Computed values

Crystal; Symmetry; Functional; Result
RhPt6Ag; P4/mmm; DFT-r2SCAN; "nearest neighbours (Pt–Pt) 2.76 Å; nearest neighbours (Rh–Pt) 2.76 Å; nearest neighbours (Pt–Ag) 2.79 Å"
Ag6RaSe4; No. 139; DFT-r2SCAN; "reflectance (450 nm) 27 %; reflectance (550 nm) 31 %; reflectance (633 nm) 31 %; reflectance (650 nm) 31 %"